First-principles data

Task: estimate the HSE06 result for orthorhombic BaCaHgP2 (Cmc21, No. 36) (remark: doubtful: it includes the strain energy of another functional's geometry).
Answer: energy of formation -1.0 eV per atom

Q: What does GGA-PBEsol give for orthorhombic Co5SnAs2 (Immm, No. 71)?
A: The energy of formation is -0.1 eV per atom.